Calculated properties

## VMo₃STe₇ in P3m1, No. 156
DFT (LDA) results
total magnetic moment per atom: 0.06 μB per atom